{"compound": "TiCoB", "space_group": "P-62m", "method": "r²SCAN", "formation energy per atom [eV per atom]": -0.68}
{"compound": "MoNa3O4", "space_group": "Pmn21, #31", "method": "r2SCAN+U", "formation energy per atom [eV per atom]": -1.96}
{"compound": "OsK2As2", "space_group": "Ibam, #72", "method": "r²SCAN", "formation energy per atom [eV per atom]": -0.34}
{"compound": "sodium tetrafluoroaluminate", "space_group": "Cmcm, #63", "method": "HSE06", "formation energy per atom [eV per atom]": -3.48}
{"compound": "MgCuYTe3", "space_group": "R3m, #160", "method": "r²SCAN", "formation energy per atom [eV per atom]": -1.04}
{"compound": "WTaNaO6", "space_group": "Ima2, #46", "method": "r²SCAN", "formation energy per atom [eV per atom]": -2.62}
{"compound": "Pt2MnCs", "space_group": "I-42d, #122", "method": "PBE", "formation energy per atom [eV per atom]": 0.45}
{"compound": "usovite-type Cr2CuCaBa2F14", "method": "r2SCAN+U", "formation energy per atom [eV per atom]": -3.46}
{"compound": "CdThF6", "space_group": "P21/m", "method": "r²SCAN", "formation energy per atom [eV per atom]": -3.71}
{"compound": "NbTi2Mg2N5", "space_group": "I41/a, #88", "system": "NSP calculation", "method": "r²SCAN", "formation energy per atom [eV per atom]": -1.51}
{"compound": "Ir3Si", "space_group": "Pnma, #62", "method": "r²SCAN", "formation energy per atom [eV per atom]": -0.31, "experiment": "Ir3Si (I4/mcm): formation enthalpy = -36.7 kcal/mol (298 K)"}
{"compound": "BeSiF6", "space_group": "R-3, #148", "method": "HSE06", "formation energy per atom [eV per atom]": -3.20}
{"compound": "SnU3O", "space_group": "Pm-3m, #221", "method": "PBE", "formation energy per atom [eV per atom]": -0.76}
{"compound": "Mo2FeCs6O10", "space_group": "P1, #1", "method": "r²SCAN", "formation energy per atom [eV per atom]": -2.04}
{"compound": "SrGaN", "space_group": "P4/nmm", "method": "r²SCAN", "formation energy per atom [eV per atom]": -0.72}
{"compound": "SrPtP", "space_group": "P-6m2", "method": "r2SCAN+rVV10", "formation energy per atom [eV per atom]": -1.23}
{"compound": "Ba3In2O5Cl2", "space_group": "I4/mmm", "method": "r²SCAN", "formation energy per atom [eV per atom]": -2.52}
{"compound": "full-Heusler SnPd2Sc", "method": "r²SCAN", "formation energy per atom [eV per atom]": -0.89}
{"compound": "TlGe3TaO9", "space_group": "P-6c2", "method": "r2SCAN+rVV10", "formation energy per atom [eV per atom]": -2.07}
{"compound": "PdBaF4", "space_group": "Cmc21, #36", "method": "r²SCAN", "formation energy per atom [eV per atom]": -2.81}
{"compound": "Be2ZnO3", "space_group": "Cmc21, #36", "method": "r2SCANh", "formation energy per atom [eV per atom]": -2.54}
{"compound": "Ir2CaP2", "space_group": "P3121, #152", "method": "r²SCAN", "formation energy per atom [eV per atom]": -1.03}
{"compound": "silver antimony selenide", "space_group": "R-3m, #166", "method": "r²SCAN", "formation energy per atom [eV per atom]": -0.21, "experiment": "AgSbSe2 (Fm-3m): formation enthalpy = -91 kJ/mol (298 K, EMF)"}
{"compound": "TcMnSr2O6", "space_group": "Fm-3m, #225", "method": "r²SCAN", "formation energy per atom [eV per atom]": -2.50}
{"compound": "palladium(II) fluoride", "space_group": "P-31m, #162", "method": "r²SCAN", "formation energy per atom [eV per atom]": -1.39, "experiment": "PdF2 (phase not stated): formation enthalpy = -468.6 kJ/mol (298.15 K)"}
{"compound": "Ni3Mg5Sb", "space_group": "C222, #21", "method": "PBE", "formation energy per atom [eV per atom]": -0.20}
{"compound": "Ti2MgB6", "space_group": "P6/mmm, #191", "method": "PBE", "formation energy per atom [eV per atom]": -0.74}
{"compound": "CuAgB2S4", "space_group": "I-4, #82", "method": "r2SCANh", "formation energy per atom [eV per atom]": -0.38}
{"compound": "Fe2TaGa", "space_group": "Fm-3m", "method": "PBE", "formation energy per atom [eV per atom]": -0.32}
{"compound": "AgCrK4P2", "space_group": "Pmma, #51", "method": "r2SCAN+rVV10", "formation energy per atom [eV per atom]": -0.34}
{"compound": "Mn5Br6Cl6", "space_group": "P1, #1", "method": "r2SCAN+rVV10", "formation energy per atom [eV per atom]": -1.30}
{"compound": "OsRuBaO6", "space_group": "P2/m, #10", "method": "r²SCAN", "formation energy per atom [eV per atom]": -1.62}